Calculated properties

[B3LYP-D4/C-PCM with 12 explicit outer waters] [Pd(SO4)2(H2O)2]²⁻ in aqueous solution, square planar, singlet, ligand bound by 2 sulfuryl O; ligand, in any protonation state: sulfate: mean Pd–O(sulfuryl) bond length = 2.026 Å, average Pd–Ow bond distance = 2.052 Å, number of hydrogen bonds donated to outer-sphere water molecules = 2, number of H-bonds accepted from outer-shell waters = 9
[DD-PBE0 on HSE06 geometries] gallium(III) nitride, complex of gallium-site manganese and gallium-site zinc, charge 0, spin 3/2, about Cs symmetry, nucleus: Ga with 4 N at 1.94 to 1.95 Å, 3.22 Å from the atom with the most spin, mean of 2 alike: ⁶⁹Ga quadrupolar coupling constant CQ = 4.53 MHz, ∫(ρ↑ − ρ↓) dV over the atom's Voronoi cell = 0.013 electrons
[r²SCAN] Ga-Zn-O in the amorphous phase (Ga:Zn at. ratio 1:2), Zn atom (bonded to 5 O; 4.00 Å from the defect) at interstitial H (charge -1; as H on metal; nearest metals Zn at 1.6 Å, Zn at 1.7 Å, Ga at 2.5 Å, Zn at 2.9 Å and Zn at 2.9 Å) (remark: not checked against measurements; a learned potential made the glass; usually not the lowest form at this charge; includes a lasting rearrangement of the glass; without the cell's charged background, about 0.2 eV higher per unit of positive charge; with the core hole its sign may differ): initial-state zinc 1s core-electron binding energy minus its mean value in the film without defects = 0.04 eV, defect-induced initial-state shift in the Zn 1s binding energy of the same atom = 0.00 eV
[r2SCAN+rVV10//rev-vdW-DF2] Al(CH3)3 adsorbed on Al-terminated γ-TiAl(110) precovered with 8.8 CH3 per nm², 1.37 nm² cell (remark: the same calculation in rev-vdW-DF2 missed its lab check on clean surfaces; the surface itself rearranges; an adsorbed state may be short-lived; it may split as it lands; the layer has a lower arrangement that the search missed; the search may have missed a lower arrangement of the layer; may include a further rebuilding of the surface; the layer is metastable; the slab's lower magnetic state isn't used; it binds differently on the clean surface): weakening of adsorption relative to the clean surface (positive if weaker) = 0.67 eV
[r²SCAN] O interstitial near the amorphous ZrO2/amorphous Al2O3 interface, site 0.2 Å deep on the a-Al2O3 side of interface 2, coordination 1 Al + 1 O + 2 Zr for q = 0, 2 Al + 1 Zr for q = -2 (remark: one site in one model; the defect moves or rebonds away from this site; not converged with the cell's size; its depth differs with its charge; the same calculation in HSE06 missed its lab check): effective electron correlation energy, U_eff, of the defect in charge state -1 = -0.38 eV
[PBEsol] CuAl2 [I4/mcm], randomly placed Ar atoms on Al sites, 2.9 per 100 lattice sites, or 4% of the Al sites (remark: many defects may have changed form on relaxing): atomic RMSD from ideal lattice sites = 0.21 Å, maximum principal strain across cells, referenced to the volume-matched perfect crystal, with an uncertainty of up to 2 percentage points = 0.8 %
[r2SCAN on HSE06 geometries] aluminum nitride, aluminum-site iridium, charge 0, spin 1, about C3v symmetry, nucleus: Al with 4 N at 1.89 to 1.90 Å, 5.4 Å from the atom with the most spin, mean of 3 alike (remark: the isotropic part lacks core polarization): ²⁷Al isotropic hyperfine coupling constant = 0.56 MHz, ²⁷Al anisotropic hyperfine constant b (A∥ = a + 2b) = 0.13 MHz
[rev-vdW-DF2] subsurface O_i at the Si-terminated hexagonal MoSi2(10-11) surface, adsorbate density 5.6 O nm⁻² (4/cell), lowest-energy position of the weakest-bound atom for depths from 2.15 to 4.3 Å, remaining adsorbates on the surface: O z-coordinate relative to the top atoms of the clean slab (positive towards vacuum) = -3.36 Å, distance from the oxygen atom to its nearest silicon neighbor = 1.69 Å, distance from the oxygen atom to its nearest molybdenum neighbor = 2.05 Å, shortest distance from this oxygen atom to another oxygen atom of the layer = 4.49 Å, QTAIM charge of O = -1.64 e
[r²SCAN] HfO2 [Pca21], N on O's site, charge +1, at a 3-fold site of O, C1 symmetry, local vibrational mode: the only one (remark: its lab check passed, but had no case like this; may lie within the host's longitudinal optical band): mode frequency (harmonic) = 799 cm-1
[PBEsol on rescaled r2SCAN geometries] iridium monosilicide [Pnma, orthorhombic], substrate-free layer, 1.88 nm thick, parallel to the (001) plane, 24-atomic-layer slab, both surfaces Si-terminated, unrelaxed spacing of 0.89 Å to the subsurface Ir layer, T = 300 K, transport along [010] (remark: not checked against measurements): G_ball/W (ΔEF = -0.2 eV) = 13.8 G₀/nm, G_ball/W (ΔEF = -0.1 eV) = 14.7 G₀/nm, G_ball/W (ΔEF = +0.1 eV) = 15.6 G₀/nm, G_ball/W (ΔEF = +0.2 eV) = 15.8 G₀/nm
[rev-vdW-DF2] CH3OH adsorbed on Rh(111) with an F precoverage of 11.9 nm⁻², in-plane cell area 1.01 nm²: d_min(O–Rh), adsorbate O to surface Rh = 2.06 Å, longest C–H bond in the adsorbed species = 1.10 Å, C-O bond length of the adsorbed species = 1.45 Å, O-H bond length of the adsorbed species = 1.01 Å
[RPBE on r2SCAN geometries] unterminated amorphous InGaZnO4, one impact of a neutral 15 eV Ar atom, at normal incidence, lateral offsets 0.86 Å from O (2.0 Å down from the top) and 1.02 Å from Zn (2.0 Å down from the top), surface at 0 K, at F_max on the projectile (remark: not checked against measurements; one trajectory, not a mean; a learned potential made the glass): potential energy relative to the slab at rest and the projectile at infinity = 10.01 eV
[r2SCAN ΔSCF on HSE06 geometries] film of Hf0.5Zr0.5O2 on SiO2-covered Si(001), O atom (bonded to 1 H at 0.97 Å, 1 Si at 1.69 Å and 1 Zr at 2.21 Å; bonded to the added H; 0.6 Å into the amorphous SiO2 from the SiO2/Hf0.5Zr0.5O2 interface nearest the channel's lower face) at interstitial H (charge +1; 1.2 Å into the amorphous SiO2 from the SiO2/Hf0.5Zr0.5O2 interface nearest the channel's lower face) in a stack (remark: atoms' shifts narrowly missed their lab check; one small model of the interface; a final state kept from drawing electrons into an empty level): ΔEB(O 1s) relative to the average inside the defect-free amorphous SiO2 on the upper channel surface = 1.85 eV
[r²SCAN] polar orthorhombic Hf0.5Zr0.5O2 (S.G. 29, Pca21), 1.56% O site vacancies, uncompensated, (111) film, +2% biaxial strain, Hf16Zr16O63 SQS cell, homogeneous polarization switching via the tetragonal phase (remark: the same calculation in r2SCAN+rVV10 missed its lab check; real films switch at far lower fields): intrinsic switching field from the maximum slope of the energy path, forward = 10.1 MV/cm, intrinsic coercive field from the maximum slope of the switching path, backward = 10.0 MV/cm
[HSE06 on r2SCAN geometries] Ga-Zn-O in the amorphous phase (Ga:Zn at. ratio 5:1), O atom (bonded to 2 Ga and 1 Zn at 1.87 to 1.99 Å) (the higher in coupling of 2 such), defect-free quenched configuration #7 (remark: such values missed their lab check; a learned potential made the glass): C_Q (e²qQ/h) of ¹⁷O = 5.65 MHz
[rev-vdW-DF2] pristine anatase TiO2(101), ordered monolayer of the thiol C7H8S (R-SH → RS* + H*, R = benzyl, H* on a surface anion), 3.45 molecules/nm², 2 per cell (remark: this kind of calculation missed its lab check; such changes were mostly too negative; protons moved, so the layer isn't quite the equation's product): work function change upon coating (vacuum level shift, no band bending) = -1.49 eV
[harmonic transition-state theory on optB88-vdW//rev-vdW-DF2] surface reaction CH3* + O* ⟶ CH2* + OH* on the Ir(100) slab (remark: the same calculation in rev-vdW-DF2 missed its lab check on barriers; a lower minimum lies just before the saddle): log10 of the forward rate coefficient in s⁻¹ per surface site at 200 °C, for unit coverages of the reactants = 5.2, log10 of the forward rate coefficient in s⁻¹ per surface site at 300 °C, for unit coverages of the reactants = 6.5, log10 of the forward rate coefficient in s⁻¹ per surface site at 400 °C, for unit coverages of the reactants = 7.5
[PBEsol (partly with r2SCAN force constants) + T-matrix and Boltzmann transport] silicon, substitutional sulfur dopant, charge state q = 0 (remark: the same calculation in r2SCAN missed its lab check; rough, as it's largely extrapolated to long waves; rough, as its electronic state depends on the k-points; the force constants are rough; sensitive to a small gap between the defect's levels): phonon heat conductivity for 1 × 10²¹ defects per cubic centimeter at room temperature = 19.1 W m⁻¹ K⁻¹
[PBE0-D3(BJ)//ωB97X-D3(BJ)] gaseous YH(NMe2)2, name: bis(dimethylamido)hydridoyttrium (remark: not checked against measurements): VIE = 7.37 eV, adiabatic ionisation energy = 7.06 eV, EA (vertical) = 0.27 eV, adiabatic electron affinity Eea = 0.50 eV, vertical detachment energy of the anion = 0.71 eV
[a mean-field microkinetic model on optB88-vdW//rev-vdW-DF2 (worse than guessing on published processes)] thermal ALD of TiSi2 from Ti(C6H6)2 first, then Si2Cl6, then H2, on an Si-terminated C49-TiSi2(021) surface with a < c < b, doses: 10 Pa for 2 s then 100 Pa for 10 s then 100 Pa for 10 s, with 5 s purges (remark: this model missed its lab check; growth from the precursor alone may be false; the model has no sink for the precursor's carbon, so any that stays limits growth; no growth of TiSi2, with solid TiC favoured; that may be false, as this functional puts deposition too far uphill): net growth per cycle (GPC) of Si at 400 °C = 0.092 atoms/nm², net growth per cycle (GPC) of Ti at 400 °C = 0.098 atoms/nm²
[DD-RSH-CAM] stibnite antimony sulfide [Pnma, orthorhombic], antimony-site tantalum, 4c Wyckoff site, 5 S neighbors, mean distance 2.70 Å (remark: a lower state may be missing; a charge may not be stable): lower limit of the stable charge states = -2 e
[r2SCAN on r2SCAN+rVV10 geometries] β-Si3N4(10-10) slab terminated by 4.5 NH2 and 4.5 NH per square nanometer of surface, intact adsorbed SiCl4, at a coverage of 0.76/nm²: E_vac(with adsorbate) − E_vac(without adsorbate) = 1.86 eV
[r2SCAN+rVV10] hydroxylated (101) face of α-cristobalite SiO2 with 4.9 OH nm⁻² present as single silanols, band of the bend of OH bonded to Hf (the lower in wavenumber of 2 such; one mode per cell) at the reacting site after the step O-Hf(C5H5)(OH)2* + H2O → O-Hf(OH)3* + CpH (earlier: HfCp(NMe2)3 binds at O-H and loses NMe2 as HNMe2, then H2O replaces the grafted group's NMe2 with OH, releasing HNMe2 (twice)), in-plane cell area of 1.6 nm² (remark: not checked against measurements; the product may have lower forms): surface-normal component of the infrared intensity per cell = 11 km/mol
[RPBE//rev-vdW-DF2] cleavage of Si2Cl6* to 2 SiCl3* on Si-terminated CoSi2(111) at 1.8 PF3 nm⁻² precoverage, in-plane cell area 1.12 nm² (remark: a lower path, on which other bonds change too, may exist; only an estimate, as no saddle converged): TS energy vs. gas-phase reactant = 3.60 eV